At the PET-OMat-S (machine-learned potential) level, La2SnSe in R-3m shows a volume per atom of 32.2 Å³/atom.